DFT results

r2SCAN with HSE06 band edges run on HfZrO4 (Cmmm), P on Hf's site (remark: this method missed its lab check) finished: most positive stable charge = 1 e, lowest stable defect charge state = -1 e
r2SCAN+rVV10 with HSE06 band edges run on 2H-MoS2 (P63/mmc), interstitial B (remark: a lower state may be missing; a charge may not be stable; a further charge may be stable) finished: most positive stable charge = 3 e, lowest stable defect charge state = -2 e
HSE06 run on hafnium silicate (I4_1/amd), Mo incorporated on the Hf sublattice (MoHf) (remark: a further charge may be stable) finished: most positive stable charge = 2 e
r2SCAN with HSE06 band edges run on hafnia (Pca2_1), P incorporated on the O sublattice (PO), 4a site, nearest neighbours 3 Hf + 1 O, d_avg = 2.21 Å (remark: a further charge may be stable; this method missed its lab check) finished: most positive stable charge = 7 e, lowest stable defect charge state = -1 e